First-principles data

1. Ni5Ta (space group #65): r²SCAN width of the energy window where the principal components of Re ε differ in sign 0.00 eV, chroma √(a*² + b*²) 3, CIE 1976 lightness (L*) 81, a* value 2, yellowness (b*) -3, lowest of the three principal plasma energies 2.98 eV
2. IrTiHf (space group #74): r²SCAN width of the energy window where the principal components of Re ε differ in sign 0.00 eV, chroma √(a*² + b*²) 5, CIE 1976 lightness (L*) 77.8, a* value 4, yellowness (b*) 3, lowest of the three principal plasma energies 3.20 eV
3. InNiY (space group #189): r2SCAN+rVV10 width of the energy window where the principal components of Re ε differ in sign 0.00 eV, chroma √(a*² + b*²) 5, CIE 1976 lightness (L*) 77.9, a* value -4, yellowness (b*) 3, lowest of the three principal plasma energies 3.06 eV
4. Fe4Zr3Si4 (space group #71): r²SCAN width of the energy window where the principal components of Re ε differ in sign 0.00 eV, chroma √(a*² + b*²) 3, CIE 1976 lightness (L*) 76, a* value 0.00, yellowness (b*) 3.3, lowest of the three principal plasma energies 1.38 eV
5. Al3Mn (space group #139): r²SCAN width of the energy window where the principal components of Re ε differ in sign 0.00 eV, chroma √(a*² + b*²) 2, CIE 1976 lightness (L*) 82, a* value -2, yellowness (b*) -2, lowest of the three principal plasma energies 3.39 eV
6. Ti3SiN2 (space group #194): r²SCAN width of the energy window where the principal components of Re ε differ in sign 0.00 eV, chroma √(a*² + b*²) 9, CIE 1976 lightness (L*) 83, a* value 1, yellowness (b*) 8, lowest of the three principal plasma energies 3.03 eV
7. Zr4SrTe8 (space group #12): r2SCAN+rVV10 width of the energy window where the principal components of Re ε differ in sign 0.39 eV, chroma √(a*² + b*²) 10, CIE 1976 lightness (L*) 54.3, a* value 10, yellowness (b*) 2, lowest of the three principal plasma energies 0.43 eV
8. Mn6AlSi (space group P4/mmm): r²SCAN width of the energy window where the principal components of Re ε differ in sign 0.00 eV, chroma √(a*² + b*²) 2, CIE 1976 lightness (L*) 77, a* value 0.00, yellowness (b*) 2, lowest of the three principal plasma energies 3.18 eV